DFT results

## magnesium oxide (MgO) (Fm-3m), Na_Mg-Ti_Mg complex, charge state 0, total spin 1/2, point group approx. Cs
DD-PBE0 on HSE06 geometries results
net spin on all the Mg atoms: 0.01 electrons
net spin on all the Na atoms: 0.00 electrons
net spin on all the O atoms: 0.10 electrons
net spin on all the Ti atoms: 0.90 electrons

## zinc blende ZnS (F-43m), Cu_Zn defect, using elemental reference phases for the atomic chemical potentials
DFT-HSE06 results
remark: not checked against measurements
formation energy with Fermi level in mid gap: 1.37 eV
most stable charge with Fermi level in mid gap: -1 e
formation energy with Fermi level at valence band top (charge 0): 1.98 eV
formation energy with Fermi level at valence band top (charge -1): 3.06 eV